Simulation summary

Task: estimate the DFT-r2SCAN result for tetragonal Cd9Li (P4/mmm) (remark: doubtful: two programs disagree under PBEsol).
Answer: lattice constant c 20.95 Å

Q: What does DFT-r2SCAN give for 4H-SiC (P63mc) (+1% biaxial strain in the (10-10) plane)?
A: The lattice constant c is 10.18 Å, the density is 3.170 g/cm³, the mean distance to the nearest neighbour is 1.887 Å, the shortest distance from C to its first shell of neighbours is 1.886 Å, the longest distance from C to its first shell of neighbours is 1.911 Å and the strain normal to the (10-10) plane is -0.289 %.
Experiment gives unstrained SiC (4-layer polytype, P63mc) a density of 3.2 g/cm³ (ceramic, sintered, mixed 4H/6H, powder with 1.69 wt% O). Experiment gives unstrained SiC (4H, P63mc) a = 3.073, c = 10.053 Å (300 K, X-ray diffraction).

Task: estimate the DFT-r2SCAN result for tetragonal strontium tungsten oxide (uniaxially strained by -0.8% along [110]).
Answer: lattice constant c 11.96 Å, density 6.351 g/cm³, mean distance to the nearest neighbour 1.917 Å, shortest distance from Sr to its first shell of neighbours 2.577 Å, longest distance from Sr to its first shell of neighbours 2.620 Å and mean transverse strain 0.242 %
In experiments on unstrained SrWO4 (tetragonal, I41/a), a = 5.4, c = 11.9 Å and the density is 6.372 g/cm³ (X-ray).

Q: What does DFT-PBEsol give for hexagonal SrAl2 (P6/mmm) (remark: doubtful)?
A: The lattice constant c is 4.148 Å.

Task: estimate the r2SCAN+D3(BJ) result for GaTe (R-3m) (-1.5% uniaxial strain along [11-20]).
Answer: lattice constant c 25.37 Å, density 5.427 g/cm³, mean distance to the nearest neighbour 2.535 Å, shortest distance from Te to its first shell of neighbours 2.656 Å, longest distance from Te to its first shell of neighbours 2.668 Å and mean transverse strain 0.315 %
As measured, unstrained GaTe (monoclinic, C2/m) has a density of 5.44 g/cm³.

Q: What does DFT-r2SCAN give for tetragonal TiPd2 (I4/mmm) (uniaxially strained by +3% along [100])?
A: The lattice constant c is 8.701 Å, the density is 9.514 g/cm³, the mean distance to the nearest neighbour is 2.666 Å, the shortest distance from Pd to its first shell of neighbours is 2.666 Å, the longest distance from Pd to its first shell of neighbours is 3.344 Å and the mean transverse strain is -1.642 %.
In experiments on unstrained TiPd2 (MoSi2 type, I4/mmm), a = 3.24, c = 8.48 Å.

Q: What does DFT-r2SCAN give for tetragonal magnesium tin nitride (I-42d) (uniaxially strained by -2% along [100])?
A: The lattice constant c is 9.649 Å, the density is 5.119 g/cm³, the mean distance to the nearest neighbour is 2.077 Å, the shortest distance from N to its first shell of neighbours is 2.074 Å, the longest distance from N to its first shell of neighbours is 2.088 Å and the mean transverse strain is 0.768 %.

Task: estimate the DFT-r2SCAN result for tetragonal TaPd (P4/nmm) (uniaxially strained by +1.6% along [100]).
Answer: lattice constant c 6.045 Å, density 14.52 g/cm³, mean distance to the nearest neighbour 2.698 Å, shortest distance from Ta to its first shell of neighbours 2.698 Å, longest distance from Ta to its first shell of neighbours 3.340 Å and mean transverse strain -0.667 %